Calculated properties

Calculations on the (110) surface of K2Zn(NH2)4 in P-1 (ending in 2 H over H) with r2SCAN yield a shift of the outer H atoms toward the vacuum, relative to the slab midplane of 0.04 angstrom.
With r²SCAN+U, we obtain for the (001) surface of HfV2O6 in C2/m (ending in O over V) a shift of the outer O atoms toward the vacuum, relative to the slab midplane of 0.06 angstrom.
Calculations on the (001) surface of tetragonal Ta2Se in P4/nmm (terminated by Se over Ta) with r²SCAN+rVV10 yield a shift of the outer Se atoms toward the vacuum, relative to the slab midplane of 0.03 angstrom.
With r²SCAN+rVV10, we obtain for the (001) surface of tetragonal Sr2CaSbN in P4/mmm (terminated by half a plane of Sr2N over CaSb) a shift of the outer N atoms toward the vacuum, relative to the slab midplane of -0.21 angstrom.
With r2SCAN, we obtain for the (10-12) surface of hexagonal CaAuAs in P6_3/mmc (terminated by AuAs over 2 Ca) a shift of the outer Au atoms toward the vacuum, relative to the slab midplane of -0.36 angstrom and a shift of the outer As atoms toward the vacuum, relative to the slab midplane of -0.04 angstrom.
With r2SCAN, we obtain for the (100) surface of YCrO4F in C2/m (ending in O over F and Cr) a shift of the outer O atoms toward the vacuum, relative to the slab midplane of 0.04 angstrom.
Calculations on the (102) surface of tetragonal Cd3BeS4 in I-42m (terminated by S over Cd3BeS2) with r2SCAN yield a shift of the outer S atoms toward the vacuum, relative to the slab midplane of 0.09 angstrom.
Calculations on the (110) surface of Zn2TeSe in I-42d (ending in Zn over TeSe) with r²SCAN+rVV10 yield a shift of the outer Zn atoms toward the vacuum, relative to the slab midplane of -0.56 angstrom.
Calculations on the (01-15) surface of rhombohedral LuCuO2 in R-3m (terminated by half a plane of Cu over LuO2) with r2SCAN yield a shift of the outer Cu atoms toward the vacuum, relative to the slab midplane of -0.96 angstrom.
With r2SCAN, we obtain for the (001) surface of bct In (terminated by In over In) a shift of the outer In atoms toward the vacuum, relative to the slab midplane of -0.17 angstrom.
Calculations on the (101) surface of orthorhombic Ca4FeN4 in Ibca (terminated by half a plane of N over CaN) with r2SCAN yield a shift of the outer N atoms toward the vacuum, relative to the slab midplane of 0.06 angstrom.
With r2SCAN, we obtain for the (001) surface of monoclinic ordered Mg0.5Hg0.5O in C2/c (terminated by O over MgHg) a shift of the outer O atoms toward the vacuum, relative to the slab midplane of -0.23 angstrom.
With r2SCAN, we obtain for the (210) surface of orthorhombic VCoGe in Pnma (terminated by Ge over V) a shift of the outer Ge atoms toward the vacuum, relative to the slab midplane of 0.12 angstrom.
Calculations on the (001) surface of orthorhombic Li2Tm3Ge3 in Cmcm (terminated by Ge over Li) with r2SCAN yield a shift of the outer Ge atoms toward the vacuum, relative to the slab midplane of -0.10 angstrom.
With r²SCAN+rVV10, we obtain for the (111) surface of cubic Sr4As2Te in Fd-3m (terminated by half a plane of As over Te) a shift of the outer As atoms toward the vacuum, relative to the slab midplane of -0.10 angstrom.
Calculations on the (001) surface of Li2Nd2Si3 in Cmcm (ending in Li over Si) with r2SCAN yield a shift of the outer Li atoms toward the vacuum, relative to the slab midplane of 0.24 angstrom.